According to PBEsol, the (110) Al₂Ru surface in Fm-3m (d_slab = 8.2 Å) (remark: doubtful: it includes the strain energy of another functional's geometry) has a γ_surf of 1.68 J/m^2.
At the PBEsol level, the (11-20) surface of wurtzite MgTe in P63mc (20.5 Å film) shows a γ_surf of 0.34 J/m^2.
According to PW91, the (0001) C40 TaSi₂ surface (d_slab = 4.4 Å) (remark: doubtful: it includes the strain energy of another functional's geometry) has a γ_surf of 2.18 J/m^2.
At the revPBE+D3(BJ) level, the (11-20) B₃PAsSb surface in P3m1 (d_slab = 6.8 Å) (remark: doubtful: it includes the strain energy of another functional's geometry) shows a γ_surf of 1.77 J/m^2.
At the LDA level, the (001) RuPd₂NiGe₂ surface in P-4m2 (d_slab = 6.4 Å) (remark: doubtful: it includes the strain energy of another functional's geometry) shows a γ_surf of 1.51 J/m^2.
At the PET-MAD-S 1.6 (machine-learned potential) level, the (100) TiNiSi₂ surface in Pmn2₁ (d_slab = 3.8 Å) shows a γ_surf of 1.58 J/m^2.
At the PBE level, the (100) FeB-type HfSi surface (d_slab = 10.4 Å) shows a γ_surf of 2.43 J/m^2.
According to LDA, the (101) surface of CsMn2P2 in I4/mmm (10.9 Å film) (remark: doubtful: it includes the strain energy of another functional's geometry) has a γ_surf of 1.22 J/m^2.